| formula | symmetry | system | theory | result |
|---|---|---|---|---|
| CuPt-ordered InGaSb2(11-20) slab | - | 6.6 Å film | LDA | average nearest-neighbor distance 2.663 angstrom; film thickness measured between the outermost atomic centers 5.105 angstrom; minimum atomic pair distance r_min 2.606 angstrom |
| Cu2Al3 | - | (0001) film, about 10 Å thick, with Ir for the outermost Al | PBEsol | average nearest-neighbor distance 2.422 angstrom; vertical distance between the top and bottom atoms 8.601 angstrom; nearest-neighbor distance between a substituted site and the rest of the film 2.424 angstrom |
| monoclinic Cu2GeS3 | Cc | (010) surface, 5.7 Å film | PBE | average nearest-neighbor distance 2.245 angstrom; film thickness measured between the outermost atomic centers 4.213 angstrom; minimum atomic pair distance r_min 2.209 angstrom |
| Al5InTe3Se3 | - | sheet | r2SCAN | average nearest-neighbor distance 2.536 angstrom; vertical distance between the top and bottom atoms 5.233 angstrom; lattice constant a 3.973 angstrom; cell length b 20.62 angstrom; mean interatomic distance between indium and its 4 nearest neighbouring atoms 2.666 angstrom; mean interatomic distance between aluminum and its 4 nearest neighbouring atoms 2.588 angstrom |
| NiAs2(311) slab | Fm-3m | 8.8 Å film | PBE | average nearest-neighbor distance 2.434 angstrom; film thickness measured between the outermost atomic centers 7.444 angstrom; minimum atomic pair distance r_min 2.358 angstrom |
| Ba2YTaO6(110) slab | Fm-3m | 11.9 Å film | PBEsol | average nearest-neighbor distance 2.149 angstrom; film thickness measured between the outermost atomic centers 11.29 angstrom; minimum atomic pair distance r_min 1.856 angstrom |
| δ′-NbN(10-10) slab | P63/mmc | 10.3 Å film | PBE | average nearest-neighbor distance 2.170 angstrom; film thickness measured between the outermost atomic centers 9.077 angstrom; minimum atomic pair distance r_min 2.133 angstrom |
| chalcopyrite CuGaSe2(110) slab | - | 13.8 Å film | PBEsol | average nearest-neighbor distance 2.368 angstrom; film thickness measured between the outermost atomic centers 12.51 angstrom; minimum atomic pair distance r_min 2.304 angstrom |
| K2Au3 | - | (100) film, about 7 Å thick, with Ni for the outermost Au | PBEsol | average nearest-neighbor distance 2.720 angstrom; vertical distance between the top and bottom atoms 5.054 angstrom; nearest-neighbor distance between a substituted site and the rest of the film 2.453 angstrom |
| TaNbN | P3m1 | (11-20) surface, 6.2 Å film | PBEsol | average nearest-neighbor distance 2.073 angstrom; film thickness measured between the outermost atomic centers 4.614 angstrom; minimum atomic pair distance r_min 2.014 angstrom |
| Au2AgSn(010) slab | Cmcm | 10.2 Å film | PBEsol | average nearest-neighbor distance 2.884 angstrom; film thickness measured between the outermost atomic centers 8.070 angstrom; minimum atomic pair distance r_min 2.874 angstrom |
| NbAs(100) slab | I41md | 5.2 Å film | PBEsol | average nearest-neighbor distance 2.550 angstrom; film thickness measured between the outermost atomic centers 3.651 angstrom; minimum atomic pair distance r_min 2.447 angstrom |
| Tl2NiSnTe4(100) slab | I-42m | 8.4 Å film | PBEsol | average nearest-neighbor distance 2.735 angstrom; film thickness measured between the outermost atomic centers 7.063 angstrom; minimum atomic pair distance r_min 2.503 angstrom |
| cubic Mo4GaS8(001) slab | - | 9.7 Å film | PBEsol | average nearest-neighbor distance 2.306 angstrom; film thickness measured between the outermost atomic centers 7.493 angstrom; minimum atomic pair distance r_min 2.265 angstrom |
| CdZn3O4(010) slab | Cm | 6.6 Å film | PBEsol | average nearest-neighbor distance 1.936 angstrom; film thickness measured between the outermost atomic centers 5.340 angstrom; minimum atomic pair distance r_min 1.863 angstrom |
| RuCu(10-10) slab | R-3m | 5.3 Å film | PBEsol | average nearest-neighbor distance 2.495 angstrom; film thickness measured between the outermost atomic centers 4.298 angstrom; minimum atomic pair distance r_min 2.446 angstrom |